Simulation summary

compound; space group; case; method; remark; result
D023 MnPd3; -; dilute Co solute; DFT (r2SCAN); it replaces Pd; "heat of solution at saturation 0.17 eV; change of volume -3.0 Å³ per solute atom; solute moment 2.3 μB"
cementite-type Cr3C; -; dilute Cu solute; DFT (r2SCAN); it replaces Cr; "heat of solution at saturation 0.96 eV; change of volume 2.9 Å³ per solute atom"
L12 Mn3Ge; -; dilute Te solute; DFT (r2SCAN); it replaces Ge; "heat of solution at saturation 1.57 eV; change of volume 11.5 Å³ per solute atom"
yttrium disilicide (YSi2); P6/mmm, no. 191; dilute Ga solute; DFT (r2SCAN); it replaces Si; "heat of solution at saturation -0.14 eV; change of volume 2.6 Å³ per solute atom; strongest binding with a neighbouring vacancy -0.01 eV"
molybdenum mononitride (MoN); P63/mmc, no. 194; dilute Cu solute; DFT (r2SCAN); it replaces Mo; "heat of solution at saturation 1.07 eV; change of volume -0.7 Å³ per solute atom"
cubic titanium trialuminide; -; dilute Fe solute; DFT (r2SCAN); it replaces Al; "heat of solution at saturation -0.31 eV; change of volume -5.0 Å³ per solute atom; solute moment 2.5 μB"
Co1 Ru1; Pmma, no. 51; dilute Ca solute; DFT (r2SCAN); it replaces Ru; "heat of solution at saturation 1.92 eV; change of volume 9.1 Å³ per solute atom"
chromium monogermanide (CrGe); P213, no. 198; dilute Se solute; DFT (r2SCAN); it replaces Ge; "heat of solution at saturation 1.40 eV; change of volume 6.6 Å³ per solute atom"
In3 Zr1; I4/mmm, no. 139; dilute As solute; DFT (r2SCAN); it replaces In; "heat of solution at saturation 0.95 eV; change of volume -5.3 Å³ per solute atom"
Cu1 Mn1 O3 S1 Sr2; P4/nmm, no. 129; dilute P solute; DFT (r2SCAN); it replaces Mn; "heat of solution at saturation 2.76 eV; change of volume 2.9 Å³ per solute atom"
La3 N6 V2; I4/mmm, no. 139; dilute Al solute; DFT (r2SCAN); it replaces V; "heat of solution at saturation 0.52 eV; change of volume 0.7 Å³ per solute atom"
B2 FeCo; Pm-3m, no. 221; dilute Si solute; DFT (r2SCAN); it replaces Fe; "heat of solution at saturation 0.20 eV; change of volume -1.5 Å³ per solute atom"
alpha-tungsten carbide; -; dilute Te solute; DFT (r2SCAN); it replaces W; "heat of solution at saturation 7.02 eV; change of volume 5.2 Å³ per solute atom"
Mo1 Ru3; P-6m2, no. 187; dilute Co solute; DFT (r2SCAN); it replaces Mo; "heat of solution at saturation -0.22 eV; change of volume -4.9 Å³ per solute atom; solute moment 1.2 μB"
Ge3 Y5; P63/mcm, no. 193; dilute Pd solute; DFT (r2SCAN); it replaces Ge; "heat of solution at saturation 0.57 eV; change of volume 0.7 Å³ per solute atom"
Ru5 Si3; Pbam, no. 55; dilute P solute; DFT (r2SCAN); it replaces Si; "heat of solution at saturation -0.16 eV; change of volume -0.3 Å³ per solute atom"
coloradoite (mercuric telluride); -; dilute Cu solute; r2SCAN+rVV10; it replaces Hg; "heat of solution at saturation 0.20 eV; change of volume -27.0 Å³ per solute atom"
B2 V3; P4/mbm, no. 127; dilute Al solute; DFT (r2SCAN); it replaces V; "heat of solution at saturation 0.58 eV; change of volume 0.7 Å³ per solute atom"
B2 Mg1 Ni3; P6422, no. 181; dilute Si solute; DFT (r2SCAN); it replaces B; "heat of solution at saturation 1.01 eV; change of volume 10.4 Å³ per solute atom"
B33 nickel titanium; -; dilute As solute; DFT (r2SCAN); it replaces Ni; "heat of solution at saturation 1.20 eV; change of volume 5.0 Å³ per solute atom"
Pd8 Te1; I4/mmm, no. 139; dilute Cu solute; DFT (r2SCAN); it replaces Te; "heat of solution at saturation -0.04 eV; change of volume -8.7 Å³ per solute atom"
Bi3 Se4; R-3m, no. 166; dilute Mn solute; r2SCAN+rVV10; it replaces Bi; "heat of solution at saturation -0.11 eV; change of volume -16.6 Å³ per solute atom; solute moment 4.5 μB"
orthorhombic molybdenum digermanide; -; dilute As solute; DFT (r2SCAN); it replaces Ge; "heat of solution at saturation 0.14 eV; change of volume 0.4 Å³ per solute atom"
Bi3 Ni1; Pnma, no. 62; dilute Ba solute; r2SCAN+rVV10; it replaces Bi; "heat of solution at saturation 0.36 eV; change of volume 8.7 Å³ per solute atom"
Ag1 Hf2; I4/mmm, no. 139; dilute Cu solute; DFT (r2SCAN); it replaces Ag; "heat of solution at saturation 0.20 eV; change of volume -5.2 Å³ per solute atom"
delta-Sb2Te; -; dilute Ge solute; r2SCAN+rVV10; it replaces Sb; "heat of solution at saturation -0.11 eV; change of volume -10.1 Å³ per solute atom"
tantalum mononitride (TaN); P-62m, no. 189; dilute point defect Y(Ta); DFT (r2SCAN); -; "heat of solution at saturation 0.90 eV; change of volume 6.6 Å³ per solute atom"
ThCr2Si2-type BaRu2As2; I4/mmm; dilute Al solute; DFT (r2SCAN); it replaces As; "heat of solution at saturation 1.46 eV; change of volume 2.7 Å³ per solute atom"
ScZrN2; P4/mmm; dilute Ni solute; DFT (r2SCAN); it replaces Sc; "heat of solution at saturation 1.40 eV; change of volume -2.8 Å³ per solute atom; solute moment 1.5 μB"
In5 La9 Ru4; I4/mmm, no. 139; dilute Al solute; DFT (r2SCAN); it replaces In; "heat of solution at saturation 0.54 eV; change of volume -4.1 Å³ per solute atom"
In3Te4; R-3m; dilute Si solute; r2SCAN+rVV10; it replaces In; "heat of solution at saturation 0.65 eV; change of volume -10.6 Å³ per solute atom"
Ba2 Mn3 O2 Sb2; I4/mmm, no. 139; dilute Al solute; DFT (r2SCAN); it replaces Mn; "heat of solution at saturation 1.89 eV; change of volume -2.1 Å³ per solute atom"